Simulation summary

formula & functional & breaking Al-C bond distance at the TS [Å] & magnitude of the imaginary vibrational wavenumber at the saddle point, slab kept rigid [cm^-1] & Q_ads^TS (Bader, net) [e] & ΔE_ZPE‡ for the forward reaction [eV] \\
\hline
the reaction Al(CH3)2F* → Al(CH3)F* + CH3* on Al/Ru-terminated RuAl(110) & rev-vdW-DF2 & 2.32 & 60 & 0.04 & -0.01 \\